Formula	Space group	System	Functional	Remark	Substitution energy [eV]
WRuNi2	I-4m2	Au substituting for Ru, 1 in 8	r²SCAN+rVV10	doubtful: it includes the strain energy of another functional's geometry	0.6
VCo3Si5	I-4m2, tetragonal	Pt dopant on a Co site (Pt_Co) (next to 8 Si), sublattice concentration 1/12	DFT-PBEsol	-	-0.1
Pb3SSeTe	C2/m, monoclinic	P dopant on a S site (P_S), sublattice concentration 1/6	hybrid DFT (HSE06)	doubtful: it includes the strain energy of another functional's geometry	1.9
spinel ZnGa2O4	Fd-3m	P substituting for O, 1 in 16	MACE-MPA-0 (machine-learned potential)	-	5.5
CuAlI4	I-4, tetragonal	In dopant on an Al site (In_Al), sublattice concentration 1/5	AM05	doubtful: it includes the strain energy of another functional's geometry	0.5
TiV2MoN4	P3m1, trigonal	W dopant on a Mo site (W_Mo), sublattice concentration 1/4	hybrid DFT (HSE06)	-	0.1
Hg3SeTe2	Imm2, orthorhombic	Zn dopant on a Hg site (Zn_Hg) (next to 2 Se and 2 Te), sublattice concentration 1/15	SevenNet-l3i5 (machine-learned potential)	-	-0.6
Mg5PdZn2	Fmmm, orthorhombic	Ag dopant on a Pd site (Ag_Pd), sublattice concentration 1/4	hybrid DFT (HSE06)	-	1.2